Calculated properties

trigonal VMoTe₂Se₂ (P3m1) by r²SCAN → N(E) within ~0.4 eV of EF 0.225 states/eV per atom, spin polarization around the Fermi energy 5.47 %, maximum spin magnetic moment on a single atom 1.141 Bohr magnetons
orthorhombic Sn₂NiCoCu₄ (Amm2), superlattice, 1/1 stacking by PBE → average bond length from Co to its 12 closest atoms 2.691 Å
PtPdTe2Se2 (P2/m), 1 + 1 superlattice by AM05 → ΔHf -0.3 eV atom⁻¹
orthorhombic ordered Zr₀.₅Ti₀.₅Si (Pmn2₁) by vdW-DF-cx → volume per atom 16 A^3/atom